## MgHfNi₄ (F-43m), (001) in-plane biaxial strain of -1.2%
optB86b-vdW results
density of states within about 0.2 eV of the Fermi level: 0.691 states/eV per atom
energy relative to the unstrained cell: 2.823 meV/atom
mean in-plane stress, positive in tension: -2.923 GPa